DFT results

Sr2Ag2MgO2Se2 (space group I4/mmm) by PBEsol → formation energy -1.7 eV per atom
ordered SrTe0.2S0.6Se0.2 (space group Cm) by r2SCAN → formation energy -2.3 eV per atom
Al5P3Se3 (space group Pmm2) by LDA → formation energy -0.7 eV per atom
Mg5TiAl2 intermetallic (space group C222) by SCAN (remark: doubtful: it includes the strain energy of another functional's geometry) → formation energy 0.0 eV per atom
tin nickel germanide (SnNi3Ge2) (space group P6/mmm) by r2SCAN+rVV10 → formation energy -0.2 eV per atom
ordered Mg0.4Hg0.6Te (space group I-4m2) by r2SCAN → formation energy -0.5 eV per atom
ZrRh2 intermetallic (space group P6_3/mmc) by r2SCAN+rVV10 → formation energy -0.8 eV per atom
silver thallium aluminum fluoride (AgTl2AlF6) (space group Fm-3m) by LDA → formation energy -2.6 eV per atom
calcium zinc silicide (CaZnSi) (space group C2/m) by PET-MAD-S 1.6 (machine-learned potential) → formation energy -0.5 eV per atom
Sr2Si3Ge (space group Pmm2) by r2SCAN → formation energy -0.4 eV per atom
potassium sulfide (K2S) (space group P4_2/mnm) by r2SCAN → formation energy -1.2 eV per atom; vs expt.: K2S (Fm-3m): formation enthalpy -380.7 kJ/mol, or -1.315 eV/atom (298 K)
BaSb2O6 (space group Pbam) by HSE06 → formation energy -1.8 eV per atom
SrIn4 (space group I4/mmm) by r2SCAN+rVV10 → formation energy -0.4 eV per atom
CdZn5O6 (space group C222) by PBEsol → formation energy -1.4 eV per atom
RuZn6 (space group Fm-3m) by HSE06 (remark: doubtful: it includes the strain energy of another functional's geometry) → formation energy -0.2 eV per atom
GaAl2N2P (space group Cm) by r2SCAN → formation energy -0.9 eV per atom
ordered BaMgTe1.5Se0.5 (space group Pm) by PBEsol+D3(BJ) → formation energy -1.3 eV per atom
Mn3PdPt2Ni6 intermetallic (space group C2/m) by r2SCAN+rVV10 → formation energy -0.3 eV per atom
indium manganese zinc fluoride (In2MnZnF6) (space group Fm-3m) by rev-vdW-DF2 (remark: doubtful: it includes the strain energy of another functional's geometry) → formation energy -2.1 eV per atom
BeZn4S2Se3 (space group R3m) by SG4 → formation energy -0.7 eV per atom
CaCu4Sn intermetallic (space group F-43m) by PBEsol+D3(BJ) → formation energy -0.3 eV per atom
strontium lead telluride (SrPb2Te3) (space group P-3m1) by PBEsol → formation energy -0.8 eV per atom
LaPtGa (space group P63/mmc) by SevenNet-l3i5 (machine-learned potential) → formation energy -1.0 eV per atom
scandium niobium gallium carbide (Sc2NbGaC) (space group P4/mmm) by PBEsol → formation energy -0.6 eV per atom